r²SCAN predicts that ZnPd$_3$Sr$_3$ in Cmcm has a Pd 4d PDOS per atom integrated over occupied states of 9.7, an occupied Pd 4d band center relative to the Fermi level of -2.85 eV, a Zn 3d PDOS per atom integrated over occupied states of 10 and an occupied Zn 3d band center relative to the Fermi level of -7.30 eV.
r²SCAN gives MgLa$_2$CSb in P4/mmm an Im ε$_{inter}$ at ħω = 3 eV of 10 and an Im ε$_{inter}$ at ħω = 5 eV of 9.0.
r²SCAN predicts that ScTiAu4Ga2 in P4/mmm has a Fermi-level DOS projected onto Sc 3d orbitals (per eV per Sc atom) of 0.47, a Fermi-level DOS projected onto Ti 3d orbitals (per eV per Ti atom) of 0.89, a Fermi-level DOS projected onto Au 5d orbitals (per eV per Au atom) of 0.067, a Fermi-level DOS projected onto Ga 4s orbitals (per eV per Ga atom) of 0.034 and a Fermi-level DOS projected onto Ga 4p orbitals (per eV per Ga atom) of 0.23.
r²SCAN+rVV10 predicts that W$_3$Te$_2$Se$_4$ in P3m1 has an electron density-of-states effective mass of 1.8 m_e, an effective conduction band density of states (300 K) of 6.1e+19 cm^-3, an energy distance from the lowest conduction band to the next of 0.00 eV, a hole mass of 0.88 m_e, a hole DOS effective mass of 1.7 m_e and an effective valence band density of states (300 K) of 5.6e+19 cm^-3.